First-principles data

SrHfO3 (P4mm)
functional: PBE0
volume: 14.0 A^3/atom

Rb3Ag2O4 (Cmcm)
functional: r²SCAN
volume: 20.6 A^3/atom

BaGa2Se4 (P4/nbm)
functional: PBE
volume: 29.9 A^3/atom

Na3 O4 (P4̄m2)
functional: r²SCAN
volume: 12.8 A^3/atom